Calculated properties

| Crystal | Case | Theory | d_Ge-F (new bond, product) [angstrom] | d_Ge-H (new bond, product) [angstrom] |
|---|---|---|---|---|
| Ge(111) with one H bonded to every outermost Ge atom | etch step (*Ge)3GeBr + HF(g) → (*Ge)2GeBrF + *GeH (HF breaking the Ge-Ge back bond), 1.25 nm² cell | r²SCAN+rVV10 | 1.77 | 1.55 |